DFT results

| Compound | Symmetry | System | Method | Remark | Result |
|---|---|---|---|---|---|
| lacunar spinel AlMo4S8 | F-43m, no. 216 | neutral vacant S site, Wyckoff position 16e at (0.63, 0.63, 0.63), S-rich limit | DFT-r2SCAN | - | unrelaxed E_form 4.16 eV; change in total magnetic moment 0.0 μB |
| rhombohedral Al2 B2 Ca1 O7 | R-3c, no. 167 | neutral vacant B site, under boron-rich conditions | DFT-r2SCAN | - | unrelaxed E_form 11.84 eV; change in total magnetic moment 1 μB |
| rhombohedral B13C2 | - | neutral vacant B site, under B-rich growth conditions, 3a site at x = 0, y = 0, z = 0 | DFT-r2SCAN | - | unrelaxed E_form 1.47 eV |
| cubic Ca3 N2 | Ia-3, no. 206 | neutral vacant N site, under N-rich growth conditions, 8a site at x = 0, y = 0, z = 0 | DFT-r2SCAN | - | unrelaxed E_form 3.27 eV |
| hexagonal Cr1 Nb3 S6 | P6_322, no. 182 | neutral vacant Cr site, under chromium-rich conditions | DFT-r2SCAN | - | unrelaxed E_form 1.83 eV; change in total magnetic moment -4.6 μB |
| fergusonite LaNbO4 | - | neutral vacant Nb site, under niobium-rich conditions | DFT-r2SCAN | - | unrelaxed E_form 18.64 eV; change in total magnetic moment 1 μB |
| zeta phase FeZn13 | - | neutral vacant Fe site, under iron-rich conditions | DFT-r2SCAN | - | unrelaxed E_form 1.02 eV; change in total magnetic moment -1.9 μB |
| Zr6Ru7Ga16 | Fm-3m | neutral Zr vacancy, Zr-rich | DFT-r2SCAN | - | unrelaxed E_form 3.10 eV; change in total magnetic moment 0.0 μB |
| rhombohedral Ni1 P1 S3 | R-3, no. 148 | neutral vacant S site, under sulfur-rich conditions | r²SCAN+rVV10 | - | unrelaxed E_form 1.96 eV; change in total magnetic moment 0.0 μB |
| theta-TaN | P-6m2, no. 187 | neutral vacant Ta site, under tantalum-rich conditions | DFT-r2SCAN | - | unrelaxed E_form 4.95 eV |
| Sc5Pd4Ag | P4/mmm | neutral Sc vacancy, site 2g at 0 0 0.39, Sc-rich | DFT-r2SCAN | - | unrelaxed E_form 2.35 eV; change in total magnetic moment 0.0 μB |
| orthorhombic ordered In0.5Al0.5N | Pmc2_1, no. 26 | neutral vacant N site, Wyckoff position 2b (0.5, 0.37, 0.15), in the N-rich limit | DFT-r2SCAN | - | unrelaxed E_form 3.28 eV |
| Co2FeGa | Fm-3m | neutral Fe vacancy, Fe-rich | DFT-r2SCAN | ends as Co on Fe's site beside a vacancy of Co | unrelaxed E_form 3.16 eV; change in total magnetic moment 0.0 μB |
| Cd4Te3Se | Pmm2 | neutral Te vacancy, site 1c at 0.5 0 0.26, Te-rich | r²SCAN+rVV10 | - | unrelaxed E_form 3.68 eV; change in total magnetic moment 0.0 μB |
| MgNi3C | Pm-3m | neutral C vacancy, C-rich | DFT-r2SCAN | - | unrelaxed E_form 0.02 eV; change in total magnetic moment 1.6 μB |
| orthorhombic Al1 Au6 Cu2 | Fmmm, no. 69 | neutral vacant Al site, under aluminum-rich conditions | DFT-r2SCAN | - | unrelaxed E_form 1.50 eV; change in total magnetic moment 0.0 μB |
| tetragonal Cu1 Pd6 V1 | P4/mmm, no. 123 | neutral vacant Pd site, Wyckoff position 1c at (0.5, 0.5, 0), Pd-rich limit | DFT-r2SCAN | - | unrelaxed E_form 1.66 eV; change in total magnetic moment 0.0 μB |
| tetragonal SiS2 | I-42d | neutral S vacancy, S-rich | DFT-r2SCAN | - | unrelaxed E_form 3.36 eV; change in total magnetic moment 0.0 μB |
| MgZn3O4 | Pmn21 | neutral O vacancy, site 4b at 0.25 0.33 0.12, O-rich | DFT-r2SCAN | - | unrelaxed E_form 4.95 eV; change in total magnetic moment 0.0 μB |
| orthorhombic S1 V1 | Cmcm, no. 63 | neutral vacant vanadium site, under vanadium-rich conditions | DFT-r2SCAN | - | unrelaxed E_form 1.99 eV |
| orthorhombic Sb4 Sn3 Sr1 | Pnma, no. 62 | neutral vacant Sn site, Wyckoff position 4c at (0.46, 0.25, 0.85), Sn-rich limit | r²SCAN+rVV10 | ends as Sb on Sn's site beside a vacancy of Sb | unrelaxed E_form 3.25 eV |
| triclinic Cu1 O11 P4 | P-1, no. 2 | neutral vacant O site, Wyckoff position 2i (0.04, 0.72, 0.95), O-rich limit | DFT-r2SCAN | - | unrelaxed E_form 3.82 eV; change in total magnetic moment 0.0 μB |
| monoclinic Ca4 Nb2 O9 | P2_1/c, no. 14 | neutral vacant Nb site, Wyckoff position 4e at (0.18, 0.51, 0.34), Nb-rich limit | DFT-r2SCAN | - | unrelaxed E_form 18.95 eV; change in total magnetic moment 1 μB |
| rhombohedral B6 Co12 Y1 | R-3m, no. 166 | neutral vacant Co site, 18h position, fractional coordinates 0.09, 0.91, 0.37, under cobalt-rich conditions | DFT-r2SCAN | - | unrelaxed E_form 1.66 eV; change in total magnetic moment -0.5 μB |
| tetragonal Ba1 Hf1 N2 | P4/nmm, no. 129 | neutral vacant N site, Wyckoff position 2c at (0.25, 0.25, 0.68), N-rich limit | DFT-r2SCAN | - | unrelaxed E_form 4.03 eV |
| orthorhombic La3 Pd4 Zn4 | Immm, no. 71 | neutral vacant La site, 4j, frac. coords. 0.5 0 0.37, μ_La at the La-rich limit | DFT-r2SCAN | - | unrelaxed E_form 3.32 eV; change in total magnetic moment 0.0 μB |
| hexagonal Pt2 Sn3 | P6_3/mmc, no. 194 | neutral vacant Sn site, 4f (1/3, 2/3, z) with z = 0.57, Sn-rich chemical potentials | DFT-r2SCAN | - | unrelaxed E_form 1.88 eV; change in total magnetic moment 0.0 μB |
| BaPdS2 | Cmcm | neutral Ba vacancy, Ba-rich | r²SCAN+rVV10 | - | unrelaxed E_form 6.85 eV; change in total magnetic moment 2 μB |
| rhombohedral Bi1 Sb3 Te6 | R-3m, no. 166 | neutral vacant Te site, 18h position, fractional coordinates 0.16, 0.84, 0.12, under tellurium-rich conditions | r²SCAN+rVV10 | - | unrelaxed E_form 1.79 eV; change in total magnetic moment 0.0 μB |
| hexagonal Ba3 Fe1 N3 | P6_3/m, no. 176 | neutral vacant Fe site, under iron-rich conditions | DFT-r2SCAN | - | unrelaxed E_form 6.83 eV; change in total magnetic moment 2 μB |
| monoclinic Al1 O9 V3 | C2/c, no. 15 | neutral vacant O site, Wyckoff position 8f (0.17, 0.04, 0.85), in the O-rich limit | DFT-r2SCAN | - | unrelaxed E_form 5.47 eV; change in total magnetic moment 2 μB |
| orthorhombic Mn2 N1 Si1 Y1 | Cmcm, no. 63 | neutral vacant N site, under nitrogen-rich conditions | DFT-r2SCAN | - | unrelaxed E_form 3.52 eV; change in total magnetic moment 0.0 μB |